DFT results

When Co5Ni4Pt (space group P1) is calculated with r²SCAN, the average Bader charge of Co is 0.19 e, the average Bader charge of Ni is -0.03 e and the average Bader charge of Pt is -0.82 e.
When platinum tetrafluoride (space group Cmce) is calculated with r²SCAN+rVV10, the effective mass of holes in the a direction is 3.8 m_0 and the m*_h,∥c is 8.0 m_0.
We ran r²SCAN on Lu2 Mo4 O15 (space group P2₁/c) and found that its 44 component of the elastic stiffness tensor in Voigt notation is 43.0 GPa, its 55 component of the elastic stiffness tensor in Voigt notation is 27.6 GPa, its 66 component of the elastic stiffness tensor in Voigt notation is 37.0 GPa, its 15 component of the elastic stiffness tensor in Voigt notation is -11.8 GPa, its 25 component of the elastic stiffness tensor in Voigt notation is -7.0 GPa and its 35 component of the elastic stiffness tensor in Voigt notation is -5.0 GPa.
We ran r²SCAN+rVV10 on HgIn4I2Cl2 (space group C2/m) and found that its average Bader charge of Hg is -0.15 e, its average Bader charge of In is 0.69 e, its average Bader charge of I is -0.57 e and its average Bader charge of Cl is -0.73 e.
We ran r²SCAN on V1 W7 (space group P4/mmm) and found that its plasma energy ħω_p is 6.45 eV, its rms electron group velocity at E_F is 8.33 ×10⁵ m/s, its ρλ is 10.8 ×10⁻¹⁶ Ω m², its minimum plasma frequency is 6.42 eV, its maximum Drude plasma frequency is 6.47 eV and its electrical resistivity times electron mean free path (ρ·λ) for transport along the best axis is 10.8 ×10⁻¹⁶ Ω m².
When V3 W1 (space group Cmcm) is calculated with r²SCAN, the DOS at the Fermi level is 1.07 per eV per atom.
When Sr5Ca5Sb6 (space group Amm2) is calculated with r²SCAN+rVV10, the 44 component of the elastic stiffness tensor in Voigt notation is 31.7 GPa, the 55 component of the elastic stiffness tensor in Voigt notation is 19.8 GPa and the 66 component of the elastic stiffness tensor in Voigt notation is 22.0 GPa.
When Sc1 Ti3 (space group P6₃/mmc) is calculated with r²SCAN, the average Bader charge of Sc is 1.16 e and the average Bader charge of Ti is -0.38 e.
We ran r²SCAN+U on Co2 O6 Pa1 (space group P-31m) and found that its 2p orbital population per O atom (occupied states) is 4.7 and its occupied O 2p band center relative to the valence band maximum is -3.13 eV.
When Co1 Nd1 Sb3 (space group Pbcm) is calculated with r²SCAN, the volume per atom is 23.8 Å³/atom.
We ran r²SCAN+U on Ni1 O9 P3 (space group Pccn) and found that its mean Bader atomic volume of nickel is 7.4 Å3, its mean Bader atomic volume of phosphorus is 2.8 Å3 and its mean Bader atomic volume of oxygen is 15.3 Å3.
When C1 Co3 Ta3 (space group Fd-3m) is calculated with r²SCAN, the total magnetic moment per atom is 0.61 μB/atom.